First-principles data

We ran r2SCAN on Hf8In in No. 139 and found that its 450 nm reflectance is 49 %, its 550 nm reflectance is 53 %, its 633 nm reflectance is 57 % and its 650 nm reflectance is 58 %.

When MnNi2Ga2 in P-3m1 is calculated with r2SCAN, the L* (CIELAB colour) is 74, the CIELAB a* (+ red, − green) is 8, the colour coordinate b* is 3 and the C* is 8.

We ran r2SCAN on La2ZnRuO6 in No. 11 and found that its distance to the convex hull is 28 meV per atom, its cohesive energy Ec is 5.82 eV atom⁻¹ and its mass per unit volume is 7.12 g cm⁻³.

We ran r²SCAN+rVV10 on Ca2AuSb in Fm-3m and found that its K is 51.2 GPa.